Simulation summary

* lead platinum oxide (PbPtO4) (I41md, No. 109): DFT (r2SCAN) ΔH_f -0.8 eV/atom
* YAu2Ge2 (I4/mmm), at 3 GPa: HSEsol (remark: without LO-TO splitting) maximum zone-center phonon frequency (no LO-TO splitting) 314 cm^-1
* Fe-Co-Mg compound FeCo2Mg4 (I4/mmm, No. 139): MACE-MPA-0 (machine-learned potential) (remark: without LO-TO splitting) maximum zone-center phonon frequency (no LO-TO splitting) 281 cm^-1
* As1 Cl1 Se1 (P3m1, No. 156): PET-OMat-S+D3(BJ) (machine-learned potential) (remark: without LO-TO splitting) maximum zone-center phonon frequency (no LO-TO splitting) 282 cm^-1
* calcium magnesium chromium oxide (Ca2MgCrO6) (I4/m, No. 87): OFR2 (remark: doubtful) harmonic mean of the directional hole effective masses 2.335 mₑ
* manganese aluminum germanide (Mn4Al3Ge) (P4/mmm, No. 123): DFT-PBEsol B_0 172 GPa
* CaMg7Se8 (F-43m): PBEsol+D3(BJ) conduction-band effective mass 0.20 mₑ
* rhombohedral GeTe: BLYP computed E_g^dir 0.875 eV